First-principles data

We ran r²SCAN+rVV10 on C16H22Ce2O14P4 (space group P-1) and found that its mean Bader charge (Ce) is 2.29 e, its mean Bader charge (H) is 0.22 e, its mean Bader charge (C) is -0.19 e, its mean Bader charge (P) is 3.65 e and its mean Bader charge (O) is -1.49 e.
When the strontium calcium bromide SrCa5Br12 (space group C2/m) is calculated with r²SCAN+rVV10, the mean Bader charge (Sr) is 1.58 e, the mean Bader charge (Ca) is 1.56 e and the mean Bader charge (Br) is -0.78 e.
We ran r²SCAN+rVV10 on C22H10F6 (space group P21/c) and found that its mean Bader charge (C) is 0.15 e, its mean Bader charge (H) is 0.07 e and its mean Bader charge (F) is -0.67 e.
When the Ba-Sr-Ca compound Ba3Sr4Ca4 (space group C2/m) is calculated with r²SCAN, the mean Bader charge (Ba) is 0.39 e, the mean Bader charge (Sr) is 0.51 e and the mean Bader charge (Ca) is -0.80 e.
When the Ta-Ru-Zn compound Ta3Ru4Zn (space group Pmmm) is calculated with r²SCAN, the mean Bader charge (Ta) is 1.30 e, the mean Bader charge (Ru) is -1.05 e and the mean Bader charge (Zn) is 0.28 e.
When the V-Co-Ni compound VCo3Ni4 (space group I4/mmm) is calculated with r²SCAN, the mean Bader charge (V) is 1.13 e, the mean Bader charge (Co) is 0.02 e and the mean Bader charge (Ni) is -0.29 e.
When the Sr-Ca-Pd compound Sr2CaPd (space group Cmcm) is calculated with r²SCAN, the mean Bader charge (Sr) is 1.02 e, the mean Bader charge (Ca) is 0.51 e and the mean Bader charge (Pd) is -2.55 e.
When the Sr-Pt-Bi compound SrPt2Bi4 (space group P42/mnm) is calculated with r²SCAN+rVV10, the mean Bader charge (Sr) is 1.43 e, the mean Bader charge (Pt) is -1.06 e and the mean Bader charge (Bi) is 0.17 e.
We ran r²SCAN+rVV10 on the strontium palladium phosphide Sr2PdP (space group P21/m) and found that its mean Bader charge (Sr) is 1.32 e, its mean Bader charge (Pd) is -1.16 e and its mean Bader charge (P) is -1.47 e.
When the Sr-Ni-Ir compound SrNi2Ir3 (space group P6/mmm) is calculated with r²SCAN, the mean Bader charge (Sr) is 1.40 e, the mean Bader charge (Ni) is 0.11 e and the mean Bader charge (Ir) is -0.54 e.
When Zr2Co (space group I4/mcm) is calculated with r²SCAN, the mean Bader charge (Zr) is 0.89 e and the mean Bader charge (Co) is -1.78 e.
When C10H14LiN5O3 (space group P-1) is calculated with r²SCAN+rVV10, the mean Bader charge (Li) is 0.90 e, the mean Bader charge (C) is 0.60 e, the mean Bader charge (O) is -1.15 e, the mean Bader charge (N) is -0.80 e and the mean Bader charge (H) is 0.04 e.
When MgCo6As2P2 (space group Amm2) is calculated with r²SCAN, the mean Bader charge (Mg) is 1.67 e, the mean Bader charge (Co) is 0.13 e, the mean Bader charge (As) is -0.60 e and the mean Bader charge (P) is -0.62 e.
We ran r²SCAN on the yttrium magnesium platinum germanide YMgPt2Ge2 (space group P-3m1) and found that its mean Bader charge (Y) is 1.83 e, its mean Bader charge (Mg) is 1.65 e, its mean Bader charge (Pt) is -1.60 e and its mean Bader charge (Ge) is -0.14 e.
When the sodium lead neptunium sulfide Na3Pb2NpS6 (space group C2/m) is calculated with r²SCAN, the mean Bader charge (Na) is 0.87 e, the mean Bader charge (Pb) is 1.07 e, the mean Bader charge (Np) is 2.05 e and the mean Bader charge (S) is -1.13 e.
We ran r²SCAN on the chromium iron phosphide CrFeP2 (space group Pmn21) and found that its mean Bader charge (Cr) is 0.97 e, its mean Bader charge (Fe) is 0.42 e and its mean Bader charge (P) is -0.70 e.